Crystal, Space group, Theory, Valence-band spin-splitting energy [meV], k-linear spin-splitting coefficient of the valence band [eV Å], Conduction-band spin splitting Δc [meV], Spin-splitting coefficient αCB [eV Å]
C14H30N8O4Pt, "P-1, no. 2", r2SCAN + spin-orbit coupling, 0.00, 0.00, 0.00, 0.00
TlNbO4, P2/c, r2SCAN + spin-orbit coupling, 0.00, 0.00, 0.00, 0.00